{"compound": "SiO₂ (amorphous, Si:OH = 6:1, model formula Si₃₆O₇₅H₆)", "system": "reaction Si-OH + CH3OH → Si-OCH3 + H2O of one molecule with one Si-OH bond, average of 3 typical bonds", "method": "r2SCAN on r2SCAN+rVV10 geometries", "remark": "barely checked against measurements; the glass is a bond-switching model; probably about 0.2 eV too low, to judge by coupled cluster on molecules; at some sites a higher saddle may lie on the way", "energy of the transition state with respect to the separated reactants (free molecule and glass) [eV]": 1.39}
{"compound": "amorphous-phase As₂Se₃", "system": "reaction Se-Se + HF → Se-F + H-Se of one molecule with one Se-Se bond, at one 2.35 Å bond picked for a low transition state, for a low product and as typical, with the attacked Se bonded to 1 Se and 1 As, and the leaving Se to 1 Se and 1 As at an angle of 101° to the bond", "method": "PBE0-D3(BJ) on r2SCAN+rVV10 geometries", "remark": "barely checked against measurements; a learned potential made the glass; other bonds change too; probably about 0.2 eV too low, to judge by coupled cluster on molecules; the highest of 2 saddles; the attacked bond doesn't fully break", "energy of the transition state with respect to the separated reactants (free molecule and glass) [eV]": 1.98, "activation energy Ea from the lowest-energy pre-reaction state at the bond [eV]": 2.20}
{"compound": "CH₂-bridged OSG (SiCOH) with CH₂ at 25% of the bridging sites (modeled as Si₃₂C₁₆O₄₈H₃₂)", "system": "reaction Si-O + H2S → Si-SH + H-O of one molecule with one Si-O bond, for one 1.62 Å Si–O bond selected for low product energy, attacked Si coordinated by 4 O, leaving O by 2 Si, Si–O–Si angle 131°", "method": "PBE0-D3(BJ) on r2SCAN+rVV10 geometries", "remark": "barely checked against measurements; the glass is a bond-switching model; probably about 0.2 eV too low, to judge by coupled cluster on molecules", "energy of the transition state with respect to the separated reactants (free molecule and glass) [eV]": 2.30, "activation energy Ea from the lowest-energy pre-reaction state at the bond [eV]": 2.79}
{"compound": "Si(100)(2×1)-H, one H atop each dimer atom", "system": "etch step I(g) → I (on its neighbour Si and a further Si), with the surface's Si-Si parted (the first reaction of I• near the Si-Si back bond of (*Si)2(*SiH)SiI), surface area of 1.18 nm² per cell", "method": "HSE06-D3(BJ)//r2SCAN+rVV10 with a ωB97M-V cluster correction", "remark": "r2SCAN+rVV10 missed its lab check on barriers; a barrierless path may exist; a lower path may exist; another bond may react more easily; semilocal DFT tends to lower or remove radicals' barriers; the saddle may be that of another motion; without the halogen atom's spin-orbit coupling", "TS energy relative to separated reactants [eV]": -0.01}
{"compound": "amorphous-phase Y₂Si₂O₇", "system": "reaction Si-O + NH3 → Si-NH2 + H-O of one molecule with one Si-O bond, attack at Si with 4 O nearest neighbors, breaking a typical 1.64 Å bond to O, which has 1 Si and 2 Y neighbors and bond angles of 121° and 128° with that bond", "method": "r2SCAN+rVV10", "remark": "barely checked against measurements; a learned potential made the glass; other bonds change too; probably about 0.2 eV too low, to judge by coupled cluster on molecules; the search is unsure in glasses with a metal; the highest of 4 saddles; the H passes by way of another atom; a higher saddle may lie on the way", "energy of the transition state with respect to the separated reactants (free molecule and glass) [eV]": 2.42}